Simulation summary

At the GGA-PBEsol level, FLaO$_{3}$Te (#2) (+1% [100] uniaxial strain) shows a total (electronic + ionic) dielectric constant of 9.4.

At the GGA-PBEsol level, GeO$_{2}$ (#46) (-2% [100] uniaxial strain) shows a total (electronic + ionic) dielectric constant of 4.4. In the lab, unstrained GeO2 (phase not stated) shows a static permittivity of 7.44 (in the basal plane, 298 K, infrared).